When Ta_Ca (site 3 of 3) in ordered Sr₀.₂₅Ca₀.₇₅Cu (P3m1) (site fraction 1/12) is calculated with PBEsol, the electronic DOS in a window of about ±0.4 eV centered on the Fermi energy is 0.692 states/eV per atom.